Calculated properties

[PBEsol+U] MgZnSe2 [R3m]: electron effective mass = 0.14 m_0
[r2SCAN meta-GGA] orthorhombic Ag₂GeS₂Se [Cmc2₁]: electron effective mass = 0.14 m_0
[GGA-PBEsol] rock-salt barium telluride, at 0.5 GPa: electron effective mass = 0.34 m_0
[r2SCAN+D3(BJ)-ATM+SOC] monoclinic Al₂TeS₄ [C2/m]: electron effective mass = 0.48 m_0
[HSE06 hybrid DFT] monoclinic AgAuBi₂O₄ [C2/m]: electron effective mass = 0.38 m_0
[SCAN+rVV10] triclinic Cd₂Zn₄Se₄STe [P1]: electron effective mass = 0.12 m_0
[HLE16] tetragonal ordered Sr₀.₈Ca₀.₂Te [I4/mmm] (remark: doubtful): electron effective mass = 0.59 m_0
[HSE06 hybrid DFT] orthorhombic Mg₃Se₂Te [Imm2]: electron effective mass = 0.20 m_0
[r2SCAN meta-GGA] orthorhombic ZrV₂O₄ [Imma]: electron effective mass = 1.09 m_0
[r2SCAN+D3(BJ)] trigonal CsCdBiBr₆ [P312] (remark: doubtful): electron effective mass = 1.21 m_0
[HSE06 hybrid DFT] tetragonal AgNaCdSiS₄ [I4̄]: electron effective mass = 0.26 m_0
[r2SCAN meta-GGA] triclinic Rb₂In₂SiGe₃O₁₂ [P1]: electron effective mass = 0.35 m_0
[rev-vdW-DF2] Ga3AlBAs5 [Imm2]: electron effective mass = 0.04 m_0
[SCAN] monoclinic Cs₂HfCl₄Br₂ [C2/m] (remark: doubtful): electron effective mass = 2.16 m_0
[r2SCAN+rVV10] orthorhombic Sn₃MgO₄ [Amm2]: electron effective mass = 0.31 m_0
[HSE06 hybrid DFT] trigonal CsAgHfF₆ [P312]: electron effective mass = 0.69 m_0